Simulation summary

An O atom (bonded to 1 In and 2 Ga; 3.76 Å from the defect) at an O vacancy holding one H (charge +1; as H on metal; the missing O was bonded to 1 In and 3 Ga; nearest metals Ga at 1.8 Å, In at 2.0 Å, Ga at 2.5 Å, Ga at 2.7 Å and Ga at 3.0 Å) in amorphous oxide of In and Ga in the atomic ratio 1:1 was studied in LAK on r2SCAN geometries (remark: such values missed their lab check; a learned potential made the glass), where its nuclear quadrupole coupling constant C_Q of ¹⁷O equals 4.87 MHz.